First-principles data

When digallium tritelluride (Imm2, no. 44) is calculated with r2SCAN+rVV10, the shear modulus μ is 19.0 GPa, the tensile modulus is 47.1 GPa, the Poisson's ratio is 0.24, the density ρ is 5.54 g/cm3, the hydrostatic bulk modulus is 29.7 GPa and the universal anisotropy factor AU is 1.1. Measurements on Ga2Te3 (sphalerite, F-43m) find a density of 5.75 g/cm³.
We ran DFT (r2SCAN) on Zr2Ta (C2/m, no. 12) and found that its shear modulus μ is 41.5 GPa, its tensile modulus is 110 GPa, its Poisson's ratio is 0.33, its density ρ is 9.32 g/cm3, its hydrostatic bulk modulus is 105 GPa and its universal anisotropy factor AU is 0.23.
When MnInSn2S5 (P2_1, no. 4) is calculated with r2SCAN+rVV10, the shear modulus μ is 9.7 GPa, the tensile modulus is 25.9 GPa, the Poisson's ratio is 0.33, the density ρ is 4.35 g/cm3, the hydrostatic bulk modulus is 24.7 GPa and the universal anisotropy factor AU is 9.2.
We ran DFT (r2SCAN) on Pd12In3Bi (P4/mmm, no. 123) and found that its shear modulus μ is 41.2 GPa, its tensile modulus is 114 GPa, its Poisson's ratio is 0.38, its density ρ is 11.7 g/cm3, its hydrostatic bulk modulus is 156 GPa and its universal anisotropy factor AU is 1.9.